First-principles data

- film of I4/mmm Ba2HfS4 (110) on P6_3/mmc WSe2 (0001): r2SCAN+rVV10 work per unit area to separate the interface into two free surfaces 0.217 J m⁻², shortest nearest-neighbor distance across the interface 3.12 Å, dipole-induced potential shift at the interface 0.0170 eV
- TiTl/amorphous SiO2 interface: DFT-r2SCAN (remark: a learned potential made the glass) gate electrode EWF 3.96 eV, vacuum WF of the gate electrode with the dielectric removed 3.88 eV, work of separation with slabs frozen at the interface geometry 0.335 J m⁻²
- In0.5Al0.125Ga0.375P/ZnMgSe (56.25% Zn) heterojunction (substrate: Ge(110)): HSE06 + SOC band offset VBM(first layer) − VBM(second layer) 0.710 eV, calculated band gap of the first layer 2.08 eV, calculated band gap of the second layer 2.77 eV
- Ru (0001) contact to ML α-In2Se3 (tetrahedral In down): r2SCAN+rVV10 (remark: the sheet didn't stay whole) unrelaxed interfacial cleavage energy 2.36 J m⁻², interlayer distance 2.24 Å, work function Φ of the contact 5.17 eV, change in E_vac after adding the 2D layer 0.136 eV
- 2D heterostructure PtO2/In2Se3-oct: r2SCAN+rVV10 binding energy between the layers 14.6 meV/Å^2, interlayer distance 2.97 Å, interface dipole (ID) 0.150 eV
- Pnma SnSe(100) on R-3m KPrS2(10-14): r2SCAN+rVV10 with HSE06 band edges (remark: 4f levels left out) band offset VBM(film) − VBM(substrate) 1.50 eV, band offset CBM(film) − CBM(substrate) -0.590 eV
- SrSnO3/BiAl0.25Sc0.75O3 heterojunction (substrate: AgNbO3(001)): a dielectric-dependent hybrid + SOC band offset VBM(first layer) − VBM(second layer) -1.77 eV, calculated band gap of the first layer 4.66 eV, calculated band gap of the second layer 3.36 eV
- Fm-3m TiN (100) on P-3m1 Mg3Sb2 (0001): r2SCAN+rVV10 with HSE06 band edges (remark: this method failed a lab check: a barrier's change between two metals on one substrate) n-type barrier height -0.0789 eV, p-type barrier height 0.596 eV